Computed values

PBEsol run on LaPtAuAl2, (100) thin film, thickness t ≈ 9 Å (ordered-cell indices) finished: E_vac − E_F = 4.0 eV
r2SCAN run on Sc4IrPt2Zn (R-3m) finished: DOS within ~0.4 eV of E_F = 0.508 states/eV per atom